| Formula | Space group | Method | Remark | Bulk-to-shear modulus ratio | Longitudinal wave speed cL [km/s] | Transverse elastic wave velocity vt [km/s] | Average sound speed v_avg [km/s] | θ_Debye [K] | Minimum lattice thermal conductivity [W/(m K)] |
|---|---|---|---|---|---|---|---|---|---|
| Cs1 Ho1 Se3 Zn1 | Cmcm | r²SCAN+rVV10 | - | 1.51 | 3.16 | 1.88 | 2.08 | 201 | 0.40 |
| Au1 Te2 Y6 | Pnma | r²SCAN+rVV10 | metallic, and in good metals electrons carry most of the heat | 2.02 | 4.03 | 2.20 | 2.46 | 240 | 0.50 |
| Hf2 Sc1 Zr7 | Immm | r²SCAN | metallic, and in good metals electrons carry most of the heat | 2.07 | 4.50 | 2.44 | 2.72 | 284 | 0.64 |
| Ga3 Mg2 Ni2 | C2/m | r²SCAN | metallic, and in good metals electrons carry most of the heat | 1.77 | 5.32 | 3.02 | 3.36 | 404 | 1.0 |
| Ruddlesden-Popper Ba2PbO4 | I4/mmm | r²SCAN | - | 2.05 | 4.69 | 2.55 | 2.85 | 325 | 0.80 |
| Fe1 K1 O8 S2 | C2/m | r²SCAN+U | - | 1.55 | 4.97 | 2.93 | 3.25 | 403 | 1.0 |
| Ce1 Dy1 S3 | Pnma | r²SCAN | - | 2.01 | 4.75 | 2.60 | 2.90 | 304 | 0.69 |
| Cr1 Mo1 V1 W2 | P21/m | r²SCAN | metallic, and in good metals electrons carry most of the heat | 2.04 | 5.55 | 3.03 | 3.37 | 412 | 1.1 |
| F3 In1 Mg1 | Pm-3m | r²SCAN | - | 2.02 | 5.19 | 2.83 | 3.16 | 395 | 1.1 |
| fergusonite ErNbO4 | - | r²SCAN | - | 2.43 | 5.78 | 2.98 | 3.33 | 434 | 1.2 |
| Ag3 Bi3 S8 Zr1 | R-3m | r²SCAN | - | 3.11 | 3.69 | 1.75 | 1.97 | 206 | 0.49 |
| Te3 Th1 | P21/m | r²SCAN+rVV10 | - | 1.82 | 2.55 | 1.44 | 1.60 | 144 | 0.28 |
| YMgPt2Al2 | P-3m1 | r²SCAN | metallic, and in good metals electrons carry most of the heat | 2.57 | 4.45 | 2.25 | 2.53 | 286 | 0.72 |
| Cu1 Rh1 S2 | R-3m | r²SCAN | - | 3.79 | 5.30 | 2.34 | 2.65 | 300 | 0.80 |
| Ag1 Ca1 F1 S1 | P4/nmm | r²SCAN | - | 2.20 | 4.91 | 2.61 | 2.92 | 337 | 0.85 |
| Sr5Zn5Ga2 | C2/m | r²SCAN | metallic, and in good metals electrons carry most of the heat | 2.06 | 3.25 | 1.77 | 1.97 | 192 | 0.41 |